SiC [P63mc], single Shockley stacking fault (3,1) on (0001), 4H polytype, Zhdanov numbers counted towards the Si face, under 3% tensile strain along the plane's normal, counting the work against that constant stress, repeated every 52 Å by HSE06 on r2SCAN geometries (remark: not checked against measurements; a shift away from the gap comes only from the repetition) -> calculated band gap narrowing 0.127 eV, valence band edge relative to the perfect crystal's -0.003 eV, conduction band edge relative to the perfect crystal's -0.130 eV